We ran DFT (r2SCAN) on Ti3VC4 (space group Cmmm) and found that its rms displacement of C along the a axis at 298 K is 0.057 angstrom, its rms displacement of C along the b axis at 298 K is 0.057 angstrom and its u_rms of C along c at 298 K is 0.057 angstrom. When LiCrP2O7 (space group P21) is calculated with r2SCAN+U, the rms displacement of P along the a axis at 298 K is 0.064 angstrom, the rms displacement of P along the b axis at 298 K is 0.067 angstrom, the u_rms of P along c at 298 K is 0.065 angstrom, the rms displacement of O along the a axis at 298 K is 0.090 angstrom, the rms displacement of O along the b axis at 298 K is 0.085 angstrom and the u_rms of O along c at 298 K is 0.093 angstrom. We ran DFT (r2SCAN) on zinc(II) oxide (ZnO) (space group P6_3mc) and found that its u_rms of Zn along c at 298 K is 0.089 angstrom, its rms displacement of Zn perpendicular to c at 298 K is 0.087 angstrom, its u_rms of O along c at 298 K is 0.086 angstrom and its rms displacement of O perpendicular to c at 298 K is 0.084 angstrom. We ran r2SCAN+rVV10 on Mn2Ga2S5 (space group P-3m1) and found that its u_rms of Ga along c at 298 K is 0.098 angstrom and its u_rms of S along c at 298 K is 0.095 angstrom. We ran DFT (r2SCAN) on AgBS2 (space group P2_1) and found that its rms displacement of Ag along the a axis at 298 K is 0.183 angstrom, its rms displacement of Ag along the b axis at 298 K is 0.208 angstrom, its u_rms of Ag along c at 298 K is 0.156 angstrom, its rms displacement of B along the a axis at 298 K is 0.136 angstrom, its rms displacement of B along the b axis at 298 K is 0.120 angstrom and its u_rms of B along c at 298 K is 0.103 angstrom. We ran r2SCAN+rVV10 on Ga2Se2S (space group Imm2) and found that its rms displacement of Ga along the a axis at 298 K is 0.106 angstrom, its rms displacement of Ga along the b axis at 298 K is 0.100 angstrom, its u_rms of Ga along c at 298 K is 0.112 angstrom, its rms displacement of Se along the a axis at 298 K is 0.098 angstrom, its rms displacement of Se along the b axis at 298 K is 0.099 angstrom and its u_rms of Se along c at 298 K is 0.108 angstrom. When Cu2MnGeTe2S2 (space group C2) is calculated with DFT (r2SCAN), the rms displacement of Ge along the a axis at 298 K is 0.094 angstrom, the rms displacement of Ge along the b axis at 298 K is 0.097 angstrom, the u_rms of Ge along c at 298 K is 0.099 angstrom, the rms displacement of Te along the a axis at 298 K is 0.106 angstrom, the rms displacement of Te along the b axis at 298 K is 0.104 angstrom and the u_rms of Te along c at 298 K is 0.102 angstrom. We ran r2SCAN+U on Mg2MnWO6 (space group R3) and found that its u_rms of O along c at 298 K is 0.078 angstrom and its rms displacement of O perpendicular to c at 298 K is 0.074 angstrom. When Ba2ScGaSe5 (space group Cmc2_1) is calculated with r2SCAN+rVV10, the rms displacement of Ba along the a axis at 298 K is 0.090 angstrom, the rms displacement of Ba along the b axis at 298 K is 0.116 angstrom, the u_rms of Ba along c at 298 K is 0.112 angstrom, the rms displacement of Sc along the a axis at 298 K is 0.093 angstrom, the rms displacement of Sc along the b axis at 298 K is 0.103 angstrom and the u_rms of Sc along c at 298 K is 0.101 angstrom. We ran DFT (r2SCAN) on NaCu(SO4)F (space group C2/c) and found that its rms displacement of F along the a axis at 298 K is 0.157 angstrom, its rms displacement of F along the b axis at 298 K is 0.096 angstrom and its u_rms of F along c at 298 K is 0.085 angstrom. When BaCu2SnSeS3 (space group P1) is calculated with r2SCAN+rVV10, the rms displacement of Sn along the a axis at 298 K is 0.099 angstrom, the rms displacement of Sn along the b axis at 298 K is 0.118 angstrom, the u_rms of Sn along c at 298 K is 0.099 angstrom, the rms displacement of Se along the a axis at 298 K is 0.124 angstrom, the rms displacement of Se along the b axis at 298 K is 0.125 angstrom and the u_rms of Se along c at 298 K is 0.123 angstrom. When BiAlO3 (space group Pmc2_1) is calculated with DFT (r2SCAN), the rms displacement of O along the a axis at 298 K is 0.079 angstrom, the rms displacement of O along the b axis at 298 K is 0.080 angstrom and the u_rms of O along c at 298 K is 0.077 angstrom. We ran DFT (r2SCAN) on CaGe4O9 (space group C2) and found that its rms displacement of O along the a axis at 298 K is 0.091 angstrom, its rms displacement of O along the b axis at 298 K is 0.083 angstrom and its u_rms of O along c at 298 K is 0.088 angstrom. When CuZnW2O8 (space group P1) is calculated with DFT (r2SCAN), the rms displacement of W along the a axis at 298 K is 0.066 angstrom, the rms displacement of W along the b axis at 298 K is 0.055 angstrom, the u_rms of W along c at 298 K is 0.063 angstrom, the rms displacement of O along the a axis at 298 K is 0.080 angstrom, the rms displacement of O along the b axis at 298 K is 0.076 angstrom and the u_rms of O along c at 298 K is 0.084 angstrom. When Cu2HgSiTe2Se2 (space group Fmm2) is calculated with r2SCAN+rVV10, the rms displacement of Si along the a axis at 298 K is 0.102 angstrom, the rms displacement of Si along the b axis at 298 K is 0.097 angstrom, the u_rms of Si along c at 298 K is 0.096 angstrom, the rms displacement of Te along the a axis at 298 K is 0.116 angstrom, the rms displacement of Te along the b axis at 298 K is 0.104 angstrom and the u_rms of Te along c at 298 K is 0.107 angstrom. We ran r2SCAN+U on WP3O9 (space group Cc) and found that its rms displacement of W along the a axis at 298 K is 0.070 angstrom, its rms displacement of W along the b axis at 298 K is 0.075 angstrom, its u_rms of W along c at 298 K is 0.074 angstrom, its rms displacement of P along the a axis at 298 K is 0.079 angstrom, its rms displacement of P along the b axis at 298 K is 0.080 angstrom and its u_rms of P along c at 298 K is 0.083 angstrom.